According to r2SCAN meta-GGA, C incorporated on the O sublattice neighboring C incorporated on the O sublattice (C$_{\mathrm{O}}$–C$_{\mathrm{O}}$) in baddeleyite-type hafnium dioxide (+2 charge state, on the oxygen site with 3 hafnium neighbors between 2.04 and 2.14 Å) (remark: such values missed their lab check, which had only other elements; the frozen core may make Hf's shifts 10 to 20% too large) has an initial-state Hf 4f BE shift vs. pristine bulk (one atom, 2.3 Å from defect center) of 0.62 eV, an initial-state Hf 4f BE shift vs. pristine bulk (one atom, 2.8 Å from defect center) of 0.47 eV, an initial-state Hf 4f BE shift vs. pristine bulk (one atom, 2.9 Å from defect center) of 0.74 eV, an initial-state Hf 4f BE shift vs. pristine bulk (one atom, 3.0 Å from defect center) of 0.50 eV and an initial-state Hf 4f BE shift vs. pristine bulk (one atom, 3.3 Å from defect center) of 0.66 eV.
According to r2SCAN meta-GGA, a vacancy of Zr next to interstitial H in HfZrO4 (Pc) (polar orthorhombic phase, Hf and Zr in alternate (001) planes, charge -1) (remark: such values missed their lab check, which had only other elements) has an initial-state Hf 4f BE shift vs. pristine bulk (one atom, 3.0 Å from defect center) of -0.26 eV, an initial-state Hf 4f BE shift vs. pristine bulk (one atom, 3.1 Å from defect center) of -0.32 eV, an initial-state Hf 4f BE shift vs. pristine bulk (one atom, 3.2 Å from defect center) of 0.01 eV, an initial-state Hf 4f BE shift vs. pristine bulk (one atom, 3.5 Å from defect center) of -0.19 eV, an initial-state Zr 3d core-level binding-energy shift relative to the perfect crystal (single atom 3.7 Å from the defect center, lower value of the 2 inequivalent sites at that distance) of -0.43 eV and an initial-state ΔE$_B$(Zr 3d) w.r.t. perfect crystal (one atom at r = 3.7 Å from defect center, higher-valued of 2 site types at this r) of -0.08 eV.